First-principles data

Q: What does PBEsol give for Cr2HfW2Zr in Imm2, No. 44 (uniaxial strain ε = -0.8% along [010])?
A: The longest distance from W to its first shell of neighbours is 2.615 Å and the mean transverse strain is 0.273 %.

Q: What does WC give for AsNNb2O in P2/m, No. 10?
A: The density of states within about 0.2 eV of the Fermi level is 0.545 states/eV per atom.

Q: What does PBEsol give for alpha-O3W in P4/ncc, No. 130 (remark: doubtful)?
A: The hole mass (harmonic mean over directions) is 1.767 m_e.

Task: estimate the PBE+D3(BJ) result for defect chalcopyrite HgGa2Se4 in I-4.
Answer: calculated smallest direct gap 1.066 eV
As measured, it has a smallest direct gap of 1.95 eV (thiogallate, 300 K, optical).

Q: What does mBJ give for AlInN3Y in I4mm, No. 107 (same cell size and shape as YInGaN3)?
A: The mean electron mass is 0.18 m_e.

Task: estimate the PBE+D4 result for Cd5S3Se2 in R3m, No. 160 (uniaxial strain ε = +1.5% along [0001]).
Answer: volume 26.9 Å³/atom

Task: estimate the LDA result for half-Heusler FeSbV (same cell size and shape as NbFeSb).
Answer: lowest optical phonon at the zone centre (negative if imaginary) 180.2 cm⁻¹

Q: What does WC give for GaAlS3 in Cm?
A: The calculated band gap is 1.26 eV.

Task: estimate the MACE-MPA-0 (machine-learned potential) result for AuBr6Cs2In in Pmn21, No. 31.
Answer: volume 37.6 Å³/atom

Task: estimate the PET-OMAD-S (machine-learned potential) result for Mg2STe in P3m1, No. 156 (+2.4% (11-20) biaxial strain).
Answer: lowest optical phonon at the zone centre (negative if imaginary) 54.56 cm⁻¹

Task: estimate the LDA result for tetragonal BaO3Ti in P4mm, No. 99 (-3% (100) biaxial strain) (remark: doubtful).
Answer: calculated band gap 1.68 eV
Experiment gives BaO3Ti (P4mm) a band gap of 3.3 eV (n-type).

Q: What does PBEsol give for AlCWZr in P-6m2, No. 187 (at p = 8 GPa)?
A: The density of states within about 0.2 eV of the Fermi level is 0.557 states/eV per atom.

Q: What does PBEsol give for B20 GeRu in P213, No. 198 (at p = 6 GPa)?
A: The volume is 14.0 Å³/atom.

Task: estimate the PBE result for Na2NbO6Ta in P4/mmm, No. 123 (remark: doubtful: it includes the strain energy of another functional's geometry).
Answer: energy of formation -2.59 eV/atom

Q: What does PBE+D3(BJ) give for AgRu3 in Pm-3m, No. 221?
A: The elastic constant C12 is 188.6 GPa, the elastic constant C44 is 143.0 GPa, the largest spin moment on one atom is 0.521 μB, the Poisson's ratio (Hill average) is 0.294, the longitudinal speed of sound in a polycrystal is 5.848 km/s and the transverse speed of sound in a polycrystal is 3.161 km/s.

Q: What does AM05 give for a two-dimensional structure of Pb2SSe?
A: The calculated smallest direct gap is 1.411 eV.

Q: What does GLLB-SC give for CdMg3S3Te in P3m1, No. 156?
A: The hole mass (harmonic mean over directions) is 0.521 m_e.

Q: What does rigid-ion Morse (force field) give for O8Si3Sn in Fmm2, No. 42 (remark: without LO-TO splitting)?
A: The top optical phonon is 1058 cm-1.

Q: What does r2SCAN give for LaTiNO2 in Pmma (at 10 GPa)?
A: The volume is 11.8 Å³/atom.

Task: estimate the PBE result for Ag8CsY in C2/m, No. 12.
Answer: volume 28.2 Å³/atom

Task: estimate the PBE result for Co3Fe4Ni in P4/mmm, No. 123.
Answer: volume 11.5 Å³/atom

Task: estimate the PBEsol result for AsIn in P63/mmc, No. 194.
Answer: density 6.885 g/cm³, mean distance to the nearest neighbour 2.841 Å, lattice constant a 3.941 Å, lattice constant c 6.805 Å and mean distance from the In site to its 6 nearest neighbours 2.841 Å
Experimentally, AsIn (F-43m) has a density of 5.68 g/cm³ (300 K).

Task: estimate the r2SCAN result for HgPbS2 in R-3m, No. 166 (remark: doubtful).
Answer: energy of formation -0.35 eV/atom

Task: estimate the PBE result for CoFeMnPd in Amm2, No. 38.
Answer: volume 13.3 Å³/atom

Task: estimate the PBE+D3(BJ) result for CuO in P42/mmc (+3% biaxial strain in the (001) plane, other dimensions held).
Answer: density of states within about 0.2 eV of the Fermi level 0.565 states/eV per atom and mean Fermi velocity 2.929 10⁵ m/s

Q: What does PET-OMat-S (machine-learned potential) give for CHf4N2 in I-4m2, No. 119 (uniaxial strain ε = -0.75% along [110])?
A: The energy relative to the unstrained cell is 0.784 meV/atom and the uniaxial stress, positive in tension is -2.490 GPa.

Q: What does PBEsol give for NaCu3HfSe4 in P-43m?
A: The mean electron mass is 0.26 m_e.

Task: estimate the PBEsol result for HfN2W in P-6m2, No. 187.
Answer: energy of formation -0.96 eV/atom

Task: estimate the PET-OMAD-S (machine-learned potential) result for LiO2V in R-3m, No. 166 (uniaxial strain ε = -1% along [0001]) (remark: without LO-TO splitting).
Answer: top optical phonon 616 cm-1

Q: What does PET-OMat-S (machine-learned potential) give for BaTe3 in P-421m, No. 113 (remark: without LO-TO splitting)?
A: The top optical phonon is 138 cm-1.

Task: estimate the r2SCAN result for a sheet of ZrSe2.
Answer: electron affinity 5.11 eV

Task: estimate the PBE+D3(BJ) result for CdHgI4 in P-4m2, No. 115 (-0.75% (001) biaxial strain).
Answer: energy relative to the unstrained cell 0.323 meV/atom and mean in-plane stress, positive in tension -0.154 GPa